First-principles data

crystal  space group  system  functional  remark  result
HfPdAgCd  F-43m  -  PET-OMAD-S (machine-learned potential)  -  lowest optical phonon at the zone centre (negative if imaginary) 104.2 cm⁻¹
NaCa2TaO5  No. 71  -  vdW-DF3-opt2  -  lowest optical phonon at the zone centre (negative if imaginary) -92.32 cm⁻¹
Rh2AuAl  No. 123  -  HISS  -  calculated band gap 0.00 eV
BaSrCdMoO6  F-43m  -  DD-PBE0  -  calculated smallest direct gap 4.293 eV
Ag2TiCrS4  No. 10  fixed Na2TiCrS4 cell  r²SCAN  -  net magnetic moment 0.50 μB/atom
Zr4SeS  No. 12  -  GGA-PBEsol  -  longitudinal speed of sound in a polycrystal 5.593 km/s; transverse speed of sound in a polycrystal 3.049 km/s; elastic Debye temperature 370.2 K
AgCuF6  R-3  +1.2% biaxial strain in the (11-20) plane  HSE  -  lowest optical phonon at the zone centre (negative if imaginary) 110.1 cm⁻¹
Cd4Hg2STe5  No. 156  biaxial ε_∥ = +1%, (0001) plane  TM  -  energy relative to the unstrained cell 1.162 meV/atom; mean in-plane stress, positive in tension 0.592 GPa
NaCuInGaTe4  No. 82  -  r²SCAN  -  density 5.036 g/cm³; mean distance to the nearest neighbour 2.691 Å; lattice constant a 6.519 Å; lattice constant c 12.13 Å; mean distance from the Na site to its 4 nearest neighbours 2.970 Å
Mg4NbS5  No. 87  -  GGA-PBEsol  -  density of states within about 0.4 eV of the Fermi level 0.457 states/eV per atom; shear modulus (Hill average) 41.11 GPa; Young's modulus (Hill average) 106.9 GPa; elastic constant C11 161.4 GPa; elastic constant C12 50.07 GPa; elastic constant C13 40.74 GPa
GeSi9  No. 44  -  GFN1-xTB (tight binding)  -  mean electron effective mass 0.40 m_e
Al4NP2Sb  No. 115  +1.6% (110) biaxial strain, out-of-plane dimension fixed  GGA-PBEsol  -  energy relative to the unstrained cell 5.826 meV/atom; mean in-plane stress, positive in tension 2.974 GPa
SrHg3Ga  No. 107  ε_[100] = +1.5%, uniaxial  HSEsol  -  calculated band gap 0.00 eV
Na3In3Se2S4  No. 12  -  GGA-PBEsol  -  transverse speed of sound in a polycrystal 2.365 km/s; elastic Debye temperature 280.4 K
Ni2AuAg3  No. 123  -  OFR2  -  formation energy 0.19 eV/atom
ZrIrGe  No. 187  -  HSE  -  bulk modulus 200 GPa
Mg3ZnCd  No. 44  -  r²SCAN  without LO-TO splitting  highest zone-center phonon frequency 280 cm-1
γ′-tetranickel nitride  -  -2.4% (001) biaxial strain, out-of-plane dimension fixed  DFT-LDA  -  calculated band gap 0.00 eV
CdN2F2  No. 12  -  HSE06+D3(BJ)  doubtful: the result may have an error that comes from the set-up or the analysis  highest zone-centre vibration of the computed cell 2479 cm⁻¹
Po3Se2S4  No. 1  -  HSE06+D3(BJ)  doubtful  mean electron effective mass 0.43 m_e
GaBr  C2/m  -  DFT-LDA  -  lowest optical phonon at the zone centre (negative if imaginary) 24.83 cm⁻¹
CaZn2Ga2N4  No. 8  -  r²SCAN  -  mean distance from the Zn site to its 4 nearest neighbours 2.086 Å
AuRhIn2  No. 123  -  GGA-PBEsol  without LO-TO splitting  highest zone-center phonon frequency 170 cm-1
Nb4AuAlC2  P-6m2  -  GGA-PBEsol  -  bulk modulus 200 GPa
Y3PdAg2  No. 164  fixed Y3PdZn2 cell  r²SCAN  -  density of states within about 0.2 eV of the Fermi level 0.604 states/eV per atom
Ag2CuVTe4  No. 111  -  r²SCAN  -  lowest optical phonon at the zone centre (negative if imaginary) 37.38 cm⁻¹; mean lattice thermal conductivity at 300 K 2.725 W/(m K); lattice thermal conductivity across the c axis at 300 K 2.407 W/(m K); lattice thermal conductivity along the c axis at 300 K 3.361 W/(m K); mean lattice thermal conductivity at 300 K with a single isotope of each element 2.744 W/(m K)
Sr4PbTe5  No. 87  -  r²SCAN  -  mean electronic relative permittivity 6.885; long-wavelength refractive index (mean over directions) 2.624; birefringence (extraordinary less ordinary index) 0.240
W2Nb  No. 63  -  LAK  -  density of states within about 0.2 eV of the Fermi level 0.410 states/eV per atom
CdAlInO4  No. 74  -  AM05  -  mean electronic relative permittivity 4.358; long-wavelength refractive index (mean over directions) 2.088
LuNbS4  P2/c  -  GGA-PBEsol  -  bulk modulus 80 GPa
KAlBiH  No. 156  -  r²SCAN  -  volume 26.4 Å³/atom
Mg2Ti3Ag  No. 123  -  optB88-vdW  doubtful: it relaxed to a cell whose proportions differ from the given one's by over 8%  calculated band gap 0.00 eV